{"formula": "Co4Hf2ScSi4", "sg": "C2/m, no. 12", "case": "neutral hafnium vacancy (V_Hf), 33-atom simulation cell, with respect to the elemental phases", "xc": "r2SCAN+rVV10", "remark": "doubtful: it includes the strain energy of another functional's geometry", "E_f [eV]": 4.8}
{"formula": "Ba3Ge4", "sg": "Cmmm, no. 65", "case": "neutral germanium self-interstitial (Ge_i), supercell size: 28 atoms, chemical potential limit: Ba-rich", "xc": "PET-OMat-S+D3(BJ) (machine-learned potential)", "E_f [eV]": 1.8}
{"formula": "In3NiPt2La3", "sg": "P31m, no. 157", "case": "neutral indium self-interstitial (In_i), 27-atom simulation cell, with respect to the elemental phases", "xc": "r2SCAN+rVV10", "E_f [eV]": 2.6}
{"formula": "PbCoRuO6", "sg": "P312, no. 149", "case": "neutral oxygen vacancy (V_O), 27-atom simulation cell, with respect to the elemental phases", "xc": "r2SCAN meta-GGA", "remark": "doubtful", "E_f [eV]": 2.0}
{"formula": "Sc6Sb2P", "sg": "P-62m, no. 189", "case": "neutral scandium self-interstitial (Sc_i), 27-atom simulation cell, with respect to the elemental phases", "xc": "DFT (PBEsol)", "E_f [eV]": 3.2}
{"formula": "Sn2Ge3SSe4", "sg": "Cm, no. 8", "case": "neutral germanium vacancy (V_Ge) (site 1 of 3), 30-atom simulation cell, with respect to the elemental phases", "xc": "DFT (PBEsol)", "E_f [eV]": 0.4}
{"formula": "Ni9Fe2Ta", "sg": "P4/mmm, no. 123", "case": "neutral nickel vacancy (V_Ni) (site 3 of 4), 48-atom simulation cell, with respect to the elemental phases", "xc": "DFT (PBEsol)", "E_f [eV]": 2.0}
{"formula": "MnMgRb2F6", "sg": "P4/mmm, no. 123", "case": "neutral manganese self-interstitial (Mn_i), 30-atom simulation cell, with respect to the elemental phases", "xc": "DFT (PBEsol)", "remark": "not the ground state", "E_f [eV]": 6.7}
{"formula": "Ba2Mg3Al", "sg": "R-3m", "case": "neutral Mg interstitial, 24-atom cell, from the pure elements", "xc": "SCAN", "remark": "doubtful: it includes the strain energy of another functional's geometry", "E_f [eV]": 0.5}
{"formula": "Ga2BP3", "sg": "P3m1, no. 156", "case": "neutral gallium vacancy (V_Ga) (site 4 of 4), 48-atom simulation cell, with respect to the elemental phases", "xc": "MS1", "remark": "doubtful: it includes the strain energy of another functional's geometry", "E_f [eV]": 3.6}
{"formula": "Al3PtY3Ge2", "sg": "P-62m, no. 189", "case": "neutral oxygen interstitial defect (O_i), 27-atom simulation cell, with respect to the elemental phases", "xc": "MS1", "remark": "doubtful: it includes the strain energy of another functional's geometry", "E_f [eV]": -3.0}
{"formula": "NiFrBr3", "sg": "P6_3/mmc, no. 194", "case": "neutral nickel-on-bromine antisite defect (Ni_Br), 30-atom simulation cell, with respect to the elemental phases", "xc": "HSE06 hybrid DFT", "remark": "doubtful: it includes the strain energy of another functional's geometry", "E_f [eV]": 4.1}
{"formula": "NbTiCAs", "sg": "P-3m1, no. 164", "case": "neutral niobium-on-arsenic antisite defect (Nb_As), 32-atom simulation cell, with respect to the elemental phases", "xc": "PET-OMAD-S (machine-learned potential)", "E_f [eV]": 3.5}
{"formula": "AgSr2GeSi2", "sg": "Fmmm, no. 69", "case": "neutral oxygen interstitial defect (O_i), 24-atom simulation cell, with respect to the elemental phases", "xc": "MACE-MPA-0 (machine-learned potential)", "E_f [eV]": -3.7}
{"formula": "MoNbTaP3", "sg": "Amm2, no. 38", "case": "neutral molybdenum-on-tantalum antisite defect (Mo_Ta), 30-atom simulation cell, with respect to the elemental phases", "xc": "r2SCAN+SOC", "remark": "doubtful: it includes the strain energy of another functional's geometry", "E_f [eV]": 0.8}
{"formula": "Ir2RhGa6", "sg": "P-3m1", "case": "neutral Ir vacancy, 36-atom cell, from the pure elements", "xc": "OFR2", "remark": "doubtful: it includes the strain energy of another functional's geometry", "E_f [eV]": 1.5}